{"compound": "ordered In0.4Ga0.6N", "space_group": "C2", "system": "-2% uniaxial strain along [010]", "method": "DFT (PBEsol)", "remark": "doubtful", "mean transverse normal strain [%]": 0.765}
{"compound": "Ni2CoFe", "space_group": "Cm", "method": "MACE-MPA-0 (machine-learned potential)", "lowest optical phonon frequency at Γ (imaginary shown as negative) [cm^-1]": 125.1}